compound & case & theory & remark & etch product desorption energy [eV] \\
\hline
fluorinated (111) surface of cubic bixbyite In$_2$O$_3$, 3.4 F atoms/nm² & reaction In(NMe2)2* + F* → In vacancy + InF(NMe2)2(g) at a top In atom (originally bonded to 3 O and 3 F), 1.78 nm² cell & HSE06-D3(BJ)//r2SCAN+rVV10 & not checked against measurements; a state may be metastable & 5.34 \\
fluorinated β-Ga2O3(010), with 11.6 F per nm² & reaction Ga(acac)2* + F* → Ga vacancy + GaF(acac)2(g) at a top Ga atom (originally bonded to 3 F and 2 O), 1.37 nm² cell & ωB97M-V//r2SCAN+rVV10 & not checked against measurements; a state may be metastable; the surface is metastable, as it has a lower form & 5.21 \\
chlorinated ($\bar{1}$11) facet of m-HfO$_2$ carrying 9.2 Cl per square nanometre & reaction Hf(CO)* + 4 Cl* → Hf vacancy + HfCl4(CO)(g) at a top Hf atom (originally bonded to 4 O and 3 Cl), 1.31 nm² cell & HSE06-D3(BJ)//r2SCAN+rVV10 & not checked against measurements; includes the strain of a crowded layer; may include a rearrangement of the surface & 1.94 \\
(110) ZnF$_2$ with one additional ZnF$_2$ unit & reaction ZnCl2* → ZnCl2(g) at the added Zn atom (originally bonded to 5 F), 1.65 nm² cell & r2SCAN+rVV10 & not checked against measurements & 1.98 \\
HfF$_4$(100) surface & reaction Hf(NMe2)3* + F* → Hf vacancy + HfF(NMe2)3(g) at a top Hf atom (originally bonded to 6 F), 1.52 nm² cell & r2SCAN+rVV10 & not checked against measurements; a state may be metastable & 3.31 \\
pristine rutile TiO$_2$(110) & reaction Ti(CF3COO)4* + 4 H* (on O) → Ti vacancy holding 4 H + Ti(CF3COO)4(g) at a top Ti atom (originally bonded to 5 O), 1.15 nm² cell & ωB97M-V//r2SCAN+rVV10 & not checked against measurements; a state may be metastable; crowded by its periodic images; sensitive to the slab's thickness & 4.33 \\
AlF$_3$ (amorphous) & reaction Al(Me2amd)* + 2 F* → Al vacancy + AlF2(Me2amd)(g) (Me2amd = N,N'-dimethylacetamidinate) at a top Al atom (originally bonded to 5 F), 1.39 nm² cell & ωB97M-V//r2SCAN+rVV10 & not checked against measurements; one site of one small amorphous model & 3.84 \\
pristine amorphous Al$_2$O$_3$ surface & reaction Al(OCH3)3* + 3 H* (on O) → Al vacancy holding 3 H + Al(OCH3)3(g) at a top Al atom (originally bonded to 3 O), 1.11 nm² cell & rev-vdW-DF2//r2SCAN+rVV10 & not checked against measurements; one patch of a glass that a learned potential made & 4.00 \\
NiF$_2$(110) surface & reaction Ni(CH3)2* → Ni vacancy + Ni(CH3)2(g) at a top Ni atom (originally bonded to 5 F), 1.20 nm² cell & rev-vdW-DF2//r2SCAN+rVV10 & not checked against measurements; another spin state is close in energy; includes a rearrangement of the surface & 3.02 \\
β-ZrF$_4$(100) plus one ZrF$_4$ formula unit & reaction ZrCl* + 3 F* → ZrF3Cl(g) at the added Zr atom (originally bonded to 6 F), 1.54 nm² cell & RPBE//r2SCAN+rVV10 & not checked against measurements & -0.33 \\
clean wurtzite ZnO(10$\bar{1}$0) surface & reaction Zn(HCOO)2* + 2 H* (on O) → Zn vacancy holding 2 H + Zn(HCOO)2(g) at a top Zn atom (originally bonded to 3 O), 1.34 nm² cell & r2SCAN+rVV10 & not checked against measurements; a state may be metastable & 3.81 \\
rutile-structured SnO$_2$(110) after surface fluorination to 9.3 F/nm² & reaction SnCl4* → Sn vacancy + SnCl4(g) at a top Sn atom (originally bonded to 5 O and 1 F), 1.29 nm² cell & RPBE//r2SCAN+rVV10 & not checked against measurements; a state may be metastable; sensitive to the slab's thickness; the last uptake includes an O atom's return to its site & -0.46 \\
MgCl$_2$(10$\bar{1}$4) surface & reaction Mg(C2H5)2* → Mg vacancy + Mg(C2H5)2(g) at a top Mg atom (originally bonded to 5 Cl), 1.56 nm² cell & RPBE//r2SCAN+rVV10 & not checked against measurements & 0.75 \\
fluorinated (111) surface of cubic bixbyite Y$_2$O$_3$, 3.1 F atoms/nm² & reaction Y(CH3)3* → Y vacancy + Y(CH3)3(g) at a top Y atom (originally bonded to 3 O and 3 F), 1.94 nm² cell & rev-vdW-DF2//r2SCAN+rVV10 & not checked against measurements; a state may be metastable & 6.95 \\
ZrO$_2$($\bar{1}$11) (monoclinic, fluorinated surface, 18.0 F/nm²) & reaction ZrI* + 3 F* → Zr vacancy + ZrF3I(g) at a top Zr atom (originally bonded to already come out onto the surface, 6.4 Å from its site, and has 6 F), in a rebuilt form of the surface, 1.33 nm² cell & rev-vdW-DF2//r2SCAN+rVV10 & not checked against measurements; the surface has many rebuilt forms, and lower ones may exist; the surface is metastable, as it has a lower form & 1.98 \\
fivefold site of GaF$_3$(01$\bar{1}$2) & reaction GaCl* + 2 F* → Ga vacancy + GaF2Cl(g) at a top Ga atom (originally bonded to 5 F), 2.01 nm² cell & rev-vdW-DF2//r2SCAN+rVV10 & not checked against measurements; a state may be metastable & 3.40 \\